Simulation summary

Calculations on the (010) surface of Pb2Sn2SeTe3 in C2/m (6.7 Å film) with DFT (PBEsol) yield an E_surf of 0.50 J/m2.